According to SevenNet-0 (machine-learned potential), ZrTiO4 [Cmmm, orthorhombic] (keeping the HfZrO4 lattice) has a lowest optical phonon frequency at Γ (imaginary shown as negative) of -269.5 cm^-1.
According to PBEsol, KCaLuH6 [P-6m2] has a lowest optical phonon frequency at Γ (imaginary shown as negative) of -708.6 cm^-1.